Compound  System  Method  Remark  ΔE‡ for 10 Å migration from the lowest-energy site [eV]
Rh atom inserted into amorphous Ta3N5  q = +1, cell-to-cell mean  r2SCAN+rVV10 on r2SCAN geometries  not checked against measurements; a learned potential made the glass  2.82
single interstitial Sn atom in a-SiBCN:H with 8% H  q = 0, cell-to-cell mean  PBEsol on r2SCAN geometries  not checked against measurements; the glass is a bond-switching model; the guest binds to a flaw of the glass in some cells; the glass settles at the lowest site, which raises the barrier; a lower path may be missing  1.71
interstitial Rh in a bond-switching model of normal-density amorphous SiO2  q = 0, cell-to-cell mean  r2SCAN+rVV10 on r2SCAN geometries  not checked against measurements; the glass is a bond-switching model  1.23
added V atom in a-Si3N4  q = 0, cell-to-cell mean  DD-PBE0 on r2SCAN geometries  not checked against measurements; a learned potential made the glass; the guest binds to a flaw of the glass in some cells; a lower path may be missing  3.74